We ran HSE06 ΔSCF on r2SCAN+rVV10 geometries on a Cl atom (bonded to Mo; accepting 2 H bonds from N; one of 2 alike) of intact adsorbed MoO2Cl2 on AlN(10-10), with one F on each top Al and one H on each top N (coverage 1.08 per nm²) (remark: not checked against measurements) and found that its Cl 2p3/2 binding energy shift relative to Cl bonded to Mo in gas-phase MoO2Cl2 is -1.81 eV.
We ran HSE06 on r2SCAN geometries on a Zn atom (bonded to 4 O at 1.89 to 2.00 Å) in In-Ga-Zn oxide (amorphous, 1:1:2 metal atomic ratio) (sample 8, generated by quenching, no defect introduced) (remark: such values missed their lab check; a learned potential made the glass) and found that its ⁶⁷Zn NMR quadrupolar coupling parameter C_Q is -18.7 MHz.
When the reaction intermediate for Al–N bond cleavage by HF2⁻ in the AlN cluster model Al(NH2)2(NH3)-NHAl(NH2)2(NH3) in aqueous solution (3 further explicit waters, etchant at 1 mol/L, a path on which the metal first binds the new group; at this point: with the bond whole and a new group other than water on the metal) is calculated with B3LYP-D4/C-PCM, the Al–N distance to the leaving group is 2.017 Å.
When F on S's site in free-standing monolayer MoS2 (2H) under 2% biaxial tension is calculated with HSE06 (remark: such sites, shapes and spins missed their lab check), the total spin magnetisation (q = +1) is 0.0 μB, the dNN(F–Mo), q = +1 is 2.21 Å, the Bader (QTAIM) charge of the F atom, q = +1 is -0.73 e, the total spin magnetisation (q = 0) is 1 μB, the dNN(F–Mo), q = 0 is 2.14 Å and the Bader (QTAIM) charge of the F atom, q = 0 is -0.74 e.
When HF2⁻-induced splitting of Ti(OH)2F-OTi(OH)3 (TiO2 model cluster) at its Ti–O bond under aqueous conditions (with 3 extra explicit water molecules and 1 M etchant, route where the new group first attaches to the metal) is calculated with ωB97M-V/SMD//B3LYP-D4 (remark: this method missed its lab check; includes the metal's uptake of water; the metal may hold too few waters; forms with a further bridge, which can be much lower, were left out), the relative electronic energy of the pre-reactive complex (separated reactants set to zero) is -91.2 kJ/mol, the electronic energy of the Ti–F bond-forming first transition state with respect to the separated reactants is -75.7 kJ/mol, the electronic energy ΔE of intermediate 1 (bond unbroken, new ligand other than H₂O on the metal centre) with respect to the free reactants is -138.3 kJ/mol and the TS3 electronic energy (Ti-O bond breaks, vs. free reactants) is -112.8 kJ/mol.
We ran r2SCAN+rVV10 on rocksalt-structured ZnO with substitutional Co at a cation fraction of 16.7% (cell and ions relaxed to zero stress, single Zn40Co8O48 SQS cell) and found that its mean Zn charge state from Bader partitioning, positive for electron loss is 1.34 e, its mean Co charge state from Bader partitioning, positive for electron loss is 1.33 e and its mean O charge state from Bader partitioning, positive for electron loss is -1.34 e.
We ran RPBE on Zn grain boundary diffusion along the Σ9 (221)[1-10] symmetric tilt boundary in fcc Rh (remark: the same calculation in r2SCAN missed its lab check) and found that its sum of migration energy along [1-10] and any defect formation energy is 1.86 eV, its sum of migration energy along [11-4] and any defect formation energy is 2.04 eV, its minimum activation energy over directions, referenced to bulk diffusion is -1.38 eV and its difference between grain-boundary and bulk activation energies plus segregation energy (lowest-barrier direction) is -1.49 eV.
When substitutional Bi on the Zr site in amorphous Ru50Zr50 (averaged over the different sites) is calculated with RPBE on r2SCAN geometries (remark: not checked against measurements; a learned potential made the glass; only 1 site gave a value; sites were chosen for an easy hop of the host's atom), the dopant–vacancy pair binding energy, adjacent Zr vacancy, positive if attractive is 0.31 eV and the vacancy-mediated migration barrier into an adjacent Zr vacancy is 0.23 eV.
When a 4-atom Mg cluster on Cu(100) (lowest form found, unreacted with the surface) is calculated with r2SCAN+rVV10 (remark: this method missed its lab check), the energy gain per atom on clustering of isolated adatoms (positive if clustering is favourable) is 0.09 eV, the energy per metal atom referenced to the bulk phase of the metal is -0.32 eV, the per-atom atomization energy of the supported cluster, to free atoms and the bare surface is 2.13 eV and the E_2 + E_2 − EN (adsorbed clusters, N the total number of atoms) is 0.09 eV.
When an ordered monolayer of the alcohol C12H26O (R-OH → RO* + ½ H2, R = dodecyl) on pristine (110) facet of Ta (molecular coverage 3.72 nm⁻², 2 per periodic cell) is calculated with rev-vdW-DF2 (remark: this kind of calculation missed its lab check; such changes were mostly too negative), the work function change upon coating is -2.10 eV.
When the transfer of one hydrogen atom from CH3OH* to the surface, leaving CH3O*, on Mo(110) initially covered with 2.3 EtCp groups/nm² (simulation cell of 1.75 nm² in the surface plane) is calculated with RPBE//rev-vdW-DF2 (remark: not checked against measurements), the reaction energy with each species adsorbed separately is -0.71 eV.
We ran r2SCAN+rVV10 on the reaction Sn-O + HBr → Sn-Br + H-O of one molecule with one Sn-O bond in SnO2 (amorphous) (after reaction at a single typical 2.06 Å bond, target Sn originally 5-fold coordinated by O, leaving O 3-fold by Sn at 119° and 131° to the bond) (remark: a learned potential made the glass; other bonds change too; the molecule falls apart with no barrier) and found that its Bader atomic charge Q of the attacked tin centre is 2.49 e, its q_Bader(leaving O) is -1.33 e, its Bader charge on the Br atom of the molecule is -0.51 e and its Bader charge q(H) of the transferred atom is 0.65 e.
We ran detailed balance with unit sticking on optB88-vdW//rev-vdW-DF2 on Al(iPr-amd)Cl2 adsorbed on Al/Cu-terminated η2-CuAl(001) (axes b < c < a) (iPr-amd: N,N'-diisopropylacetamidinate) (remark: the same calculation in rev-vdW-DF2 missed its lab check on binding energies) and found that its log10 of the desorption rate constant in s⁻¹ at 200 °C is 0.5, its log10 of the desorption rate constant in s⁻¹ at 300 °C is 3.8 and its log10 of the desorption rate constant in s⁻¹ at 400 °C is 6.0.
When H_i diffusion in hexagonal Ta5N6 (P63/mcm) (highest saddle point on the [001] migration path, H adjacent to 1 N) is calculated with r2SCAN (remark: the real crystal is probably full of vacancies, unlike this ideal one), the minimum H-N distance is 1.42 Å, the distance from H to the nearest ideal N lattice site is 1.43 Å and the site-to-site distance d for the H jump is 2.29 Å.
When the nitrogen vacancy with an added hydrogen atom near the interface of Si3N4 deposited on the polar faces of GaN (a-Si3N4/GaN(0001) Ga-face, interface 1, 1.5 Å into the a-Si3N4) is calculated with r2SCAN (remark: one site in one model; the defect moves or rebonds away from this site; the passivant doesn't stay bonded at the defect; not checked against measurements), the final-minus-initial energy of the passivation reaction, exchanging atoms with molecular H2, at EF = Ev + Eg/2 of GaN is -0.82 eV.
We ran DLPNO-CCSD(T)/CBS//B3LYP-D4 plus ωB97M-V/SMD solvation on the B(NH2)2–NHB(NH2)2 cluster model of boron nitride with its B–N bond cleaved by HF in aqueous solution (extra explicit waters: 3, etchant: 1 M, mechanism: associative) (remark: this method missed its lab check) and found that its ΔG(separated reactants → reactant complex) at 25 °C is 14.2 kJ/mol, its Gibbs free energy change at 25 °C from the separated reactants to transition state 1 (B-F bond-forming step) is 43.2 kJ/mol, its relative free energy ΔG of the adduct IM1 at 25 °C (separated reactants taken as zero) is -10.2 kJ/mol, its Gibbs energy ΔG of the 2nd intermediate (addition complex) relative to the infinitely separated reactants at 25 °C is 33.7 kJ/mol, its Gibbs free energy of the third intermediate (adduct) relative to the separated reactants at 25 °C is 13.3 kJ/mol and its fourth transition-state free energy with respect to infinitely separated reactants (boron–nitrogen bond cleavage, 25 °C) is 30.5 kJ/mol.
When atomic iodine adsorbed on ZrAl3(110) (D0_23 structure, Al termination) (simulation cell of 1.47 nm² in the surface plane) is calculated with rev-vdW-DF2 (remark: the surface itself rearranges), the Φ at 6.1 adsorbates per nm² is 4.68 eV, the mean Bader partial charge summed over each adsorbate, at 6.1 adsorbates per square nanometer is -0.68 e, the Φ at 6.8 adsorbates per nm² is 4.86 eV and the mean Bader partial charge summed over each adsorbate, at 6.8 adsorbates per square nanometer is -0.65 e.
We ran r2SCAN+rVV10 + harmonic transition-state theory on rescaled r2SCAN geometries and vibrations on S_i diffusion in orthorhombic RhSi (Pnma) (S kicks out Si and occupies its site en route, parallel to [010], the direction of fastest transport) (remark: not checked against measurements; most of the impurity would be trapped at vacancies, so a measured diffusivity would be lower) and found that its base-10 logarithm of the diffusivity D (m²/s) at 100 °C is -24.2, its base-10 logarithm of the diffusivity D (m²/s) at 400 °C is -16.0, its base-10 logarithm of the diffusivity D (m²/s) at 800 °C is -12.2, its activation energy for diffusion from the Arrhenius slope at 400 °C is 1.36 eV and its log10 of the diffusion pre-exponential factor D0 (m²/s) at 400 °C is -5.8.
When F on O's site in amorphous In-Zn oxide (In:Zn = 1:2) is calculated with HISS (remark: a learned potential made the glass; not checked against measurements), the SD over sites of the energy of incorporation from ½F2 into an existing oxygen vacancy (charge +2 before, +1 after, Fermi level at the conduction band edge) is 0.87 eV.
We ran HSE06 ΔSCF on r2SCAN geometries on a H–Na defect pair (H_i–Na_Mg) in MgO (charge 0, atom: O with 1 H at 0.97 Å, 5 Mg at 2.09 to 2.29 Å and 1 Na at 2.35 Å, 1.0 Å from the defect) (remark: such values missed their lab check) and found that its ΔBE(O 1s) vs. defect-free bulk is 2.80 eV.
We ran ωB97M-V/C-PCM//B3LYP-D4 on the aqueous cleavage of the Si-N bond of Si(OH)3-NHSi(OH)3 (a cluster model of silicon nitride) by H2F3⁻ (3 further explicit waters, etchant at 1 mol/L, associative path) (remark: this method missed its lab check) and found that its ΔG(separated reactants → reactant complex) at 25 °C is 11.0 kJ/mol, its Gibbs free energy of the first transition state (Si-F bond formation and H transfer) relative to the separated reactants at 25 °C is 40.6 kJ/mol, its free energy of the adduct intermediate relative to the isolated reactants at 25 °C is -0.9 kJ/mol, its free energy of the second transition state (Si–N bond breaking and hydrogen transfer) with respect to the isolated reactants at 25 °C is 9.4 kJ/mol and its G_rel of the product complex (25 °C, reference: infinitely separated reactants) is -49.8 kJ/mol.
When the reaction OH(surface) + 1/2 Br2(g) → Br(surface) + 1/2 O2(g) + 1/2 H2(g) on rearranged form of hydroxylated hexagonal La2O3(0001), with OH, after replacing 2.5 OH per nm² by Br (1.20 nm² cell) is calculated with HSE06//r2SCAN+rVV10 (remark: not checked against measurements; a rebuilt layer, which a real surface needn't reach), the mean energy change of the reaction on going from zero to this coverage is 0.79 eV.
We ran transition-state theory on RPBE with r2SCAN+rVV10's prefactor on a single Cu adatom on the Al_0.75Ga_0.25 top layer of Al(111) (remark: not checked against measurements; the adatom is metastable, as it's lower once it enters or rearranges the surface; the added element's arrangement is assumed; only a scale, as the barrier is under 3 kT) and found that its per-path rate constant for hopping in the lowest-barrier direction at 400 °C is 2.2e+11 s⁻¹.
When (CH3)3CNH2* dissociation to CH3C(CH2)(CH3)NH2* + H* on CO/Ru(0001) with 7.9 CO species/nm² (simulation cell of 1.02 nm² in the surface plane) is calculated with RPBE//rev-vdW-DF2 (remark: the reactant is unbound in this method, so this means little), the activation energy from the adsorbed reactant is 0.92 eV.
When hydrolysis of the Si–O bond in the SiO2 cluster model Si(OSiH3)F2-OSiH3 by H2O in aqueous solution (associative path, 1 extra explicit water, pure water) is calculated with PBE0-D3(BJ)/SMD//B3LYP-D4 (remark: this method missed its lab check), the free energy of activation ΔG_act (25 °C, max. rise from reactants or any prior minimum) is 70.8 kJ/mol and the log10 of the Eyring rate constant per bond (s⁻¹) in pure water at 25 °C is 0.4.
We ran r2SCAN on HSE06 geometries on Sc on Zr's site next to interstitial H in monoclinic ZrO2 (P21/c) (charge -1, spin 1/2, about C1 symmetry, nucleus: Zr with 7 O at 2.04 to 2.29 Å, 3.39 Å from the atom with the most spin) (remark: hardly checked against measurements for such a metal; this charge is never the stable one; much of the isotropic part may be the PAW potential's error; the isotropic part is numerically unsure by about 3 MHz; the orbital term is left out, and may be large; the isotropic part lacks core polarization; in a test radical the isotropic part was over 25% off the all-electron value) and found that its ⁹¹Zr Fermi contact term A_iso is 10.8 MHz.
We ran binary-encounter-Bethe (BEB) theory on Hartree-Fock orbitals with an ωB97M-V threshold on gaseous Sb(NCO)3 (name: tris(isocyanato)antimony) (remark: not checked against measurements) and found that its electron-impact TICS at 12 eV is 0.142 Å², its electron-impact TICS at 15 eV is 1.09 Å², its electron-impact TICS at 20 eV is 3.40 Å², its electron-impact TICS at 30 eV is 8.17 Å², its electron-impact TICS at 50 eV is 12.8 Å² and its electron-impact TICS at 70 eV is 14.4 Å².
When substitutional Si on the O site (Si_O) in rhombohedral GaInZnO4 (R3m) (Si_O in an ordered model, O site with 1 Zn / 3 In nearest neighbours, defect charge +4, Si displaced from the lattice site, interstitial-plus-vacancy-like, phonon–free-carrier scattering omitted, averaged over crystal directions) is calculated with PBEsol (partly with r2SCAN force constants) + T-matrix and Boltzmann transport (remark: the same calculation in r2SCAN missed its lab check on dopants that give free carriers; the defect's scattering is probably a little low; rough, as it's largely extrapolated to long waves; the real, disordered material conducts heat much less well; rough, as an atom is too loosely held to be harmonic), the lattice thermal conductivity (LTC) with 1 × 10^21 defects/cm^3 at T = 300 K is 4.46 W/(m·K).
When the reaction Ta-O + HBr → Ta-Br + H-O of one molecule with one Ta-O bond in amorphous Ta2O5 (at one 1.9 Å bond picked for a low transition state and for a low product, with the attacked Ta bonded to 5 O, and the leaving O to 2 Ta at an angle of 147° to the bond) is calculated with PBE0-D3(BJ) on r2SCAN+rVV10 geometries (remark: barely checked against measurements; a learned potential made the glass; probably about 0.2 eV too low, to judge by coupled cluster on molecules; the search is unsure in glasses with a metal; the attacked bond doesn't fully break), the ΔE‡ (relative to the separated gas molecule and glass) is 0.62 eV and the activation energy relative to the molecule's lowest-energy state next to the bond is 0.25 eV.
We ran DD-PBE0 + transition-state theory with r2SCAN prefactors on interstitial H in non-crystalline In-Sn oxide of metal ratio In:Sn = 9:1 (number of atoms: 153, sample index: 1) (remark: a learned potential made the glass; the activation energy is too high, to judge by measurements on In-Ga-Zn oxides) and found that its Ea from an Arrhenius fit of the defect diffusivity over 100–400 °C, charge state +1 is 1.27 eV and its log10 of the pre-exponential factor of the diffusion coefficient in cm²/s, q = +1, from 100 to 400 °C is -1.0.
We ran ωB97X-D3(BJ) on the proton-transfer transition state of the gas-phase ligand exchange MoI4 + (CH3)3CNH2 → Mo((CH3)3CNH)I3 + HI (reaction path with spin multiplicity 3) and found that its abs(ν_imag) is 975 cm-1, its Hirshfeld charge of the first reactant fragment is -0.15 e and its net spin population on the first reactant fragment is 1.94.
When a vacancy–Ca defect pair (V_O–Ca_Hf) in monoclinic HfO2 (O sublattice position coordinated by 3 Hf atoms, mean separation 2.08 Å, total spin magnetization 0 μB (charge state 0), 1 μB (charge state -1), metastable state of the -1 defect) is calculated with HISS (remark: the host also self-traps holes; such values missed their lab check), the emission linewidth at 0 K for hole capture by the -1 charge state is 0.55 eV.